formula & space group & case & theory & result \\
\hline
BiPa2S6 & P-62m & no spin & r2SCAN+rVV10 & crystal density 7.77 g cm⁻³; atomisation energy per atom 5.20 eV/atom; electronic density of states at the Fermi level N(EF) 0.599 per eV per atom \\
tantalum(II) oxide (TaO) & R-3m & - & r²SCAN & crystal density 11.49 g cm⁻³; atomisation energy per atom 7.47 eV/atom; electronic density of states at the Fermi level N(EF) 0.22 per eV per atom \\
GaGeCO6 & P1 & - & r2SCAN+rVV10 & crystal density 3.97 g cm⁻³; ΔE vs. competing phases 49 meV/atom; atomisation energy per atom 5.19 eV/atom \\
FeIn2Si & Cm & - & r²SCAN & crystal density 6.92 g cm⁻³; ΔE vs. competing phases 101 meV/atom; atomisation energy per atom 3.57 eV/atom; electronic density of states at the Fermi level N(EF) 0.38 per eV per atom \\
AsCl5 & P4/nmm & - & r2SCAN+rVV10 & crystal density 2.41 g cm⁻³; ΔE vs. competing phases 69 meV/atom; atomisation energy per atom 2.21 eV/atom \\
Fe7Sb10O18Br8 & P-1 & - & r2SCAN+U+rVV10 & crystal density 5.20 g cm⁻³; ΔE vs. competing phases -9 meV/atom \\
Cd3Sn & Pm-3m & - & r²SCAN & crystal density 8.09 g cm⁻³; ΔE vs. competing phases 95 meV/atom; atomisation energy per atom 1.52 eV/atom; electronic density of states at the Fermi level N(EF) 0.43 per eV per atom \\
Nb4Fe5Ge3 & C2/m & - & r²SCAN & crystal density 8.49 g cm⁻³; ΔE vs. competing phases 59 meV/atom; atomisation energy per atom 5.32 eV/atom; electronic density of states at the Fermi level N(EF) 0.63 per eV per atom \\
PdScTe3 & C2/m & - & r2SCAN+rVV10 & crystal density 6.41 g cm⁻³; ΔE vs. competing phases 202 meV/atom; atomisation energy per atom 3.93 eV/atom; electronic density of states at the Fermi level N(EF) 0.09 per eV per atom \\
NaTaWN4 & P21 & - & r²SCAN & crystal density 7.25 g cm⁻³; ΔE vs. competing phases 48 meV/atom; atomisation energy per atom 5.96 eV/atom \\
Mg4SnB2 & Amm2 & - & r²SCAN & crystal density 3.37 g cm⁻³; ΔE vs. competing phases 58 meV/atom; atomisation energy per atom 3.34 eV/atom; electronic density of states at the Fermi level N(EF) 0.27 per eV per atom \\
Sn3NbTe5 & P3 & - & r2SCAN+rVV10 & crystal density 6.46 g cm⁻³; ΔE vs. competing phases 23 meV/atom; atomisation energy per atom 3.65 eV/atom; electronic density of states at the Fermi level N(EF) 0.20 per eV per atom \\
Co6AgAl & R-3m & - & r²SCAN & crystal density 8.35 g cm⁻³; ΔE vs. competing phases 230 meV/atom; atomisation energy per atom 4.26 eV/atom; electronic density of states at the Fermi level N(EF) 0.67 per eV per atom \\
MgAuAs & Pnma & - & r2SCAN+rVV10 & crystal density 8.63 g cm⁻³; ΔE vs. competing phases 140 meV/atom; atomisation energy per atom 3.23 eV/atom; electronic density of states at the Fermi level N(EF) 0.02 per eV per atom \\
Cu2TaAl & Cm & no spin & r²SCAN & crystal density 10.14 g cm⁻³; atomisation energy per atom 5.02 eV/atom; electronic density of states at the Fermi level N(EF) 0.448 per eV per atom \\
MgNiAl5 & Pmma & - & r²SCAN & crystal density 3.19 g cm⁻³; ΔE vs. competing phases 17 meV/atom; atomisation energy per atom 3.70 eV/atom; electronic density of states at the Fermi level N(EF) 0.30 per eV per atom \\
MoMnP & Pnma & - & r²SCAN & crystal density 7.92 g cm⁻³; ΔE vs. competing phases 9 meV/atom; atomisation energy per atom 4.59 eV/atom; electronic density of states at the Fermi level N(EF) 0.45 per eV per atom \\
TiNbNi2 & Pm & - & r²SCAN & crystal density 7.90 g cm⁻³; ΔE vs. competing phases 33 meV/atom; electronic density of states at the Fermi level N(EF) 0.84 per eV per atom \\
Ni2Si3P & Pn-3m & - & r²SCAN & crystal density 4.86 g cm⁻³; ΔE vs. competing phases 152 meV/atom; atomisation energy per atom 4.68 eV/atom; electronic density of states at the Fermi level N(EF) 0.34 per eV per atom \\
BiScTe3 & R3m & - & r2SCAN+rVV10 & crystal density 6.46 g cm⁻³; ΔE vs. competing phases 26 meV/atom; atomisation energy per atom 3.68 eV/atom \\
PdTiO3 & R-3 & - & r2SCAN+U & crystal density 5.92 g cm⁻³; ΔE vs. competing phases 215 meV/atom \\
MnNiSi & Pnma & - & r²SCAN & crystal density 6.55 g cm⁻³; ΔE vs. competing phases -71 meV/atom; atomisation energy per atom 4.70 eV/atom; electronic density of states at the Fermi level N(EF) 0.25 per eV per atom \\
BaLaMnF7 & P-1 & - & r2SCAN+U & crystal density 5.06 g cm⁻³; ΔE vs. competing phases 25 meV/atom \\
Y3Fe4Rh2Si6 & I4/mmm & - & r²SCAN & crystal density 6.01 g cm⁻³; atomisation energy per atom 5.43 eV/atom; electronic density of states at the Fermi level N(EF) 0.348 per eV per atom \\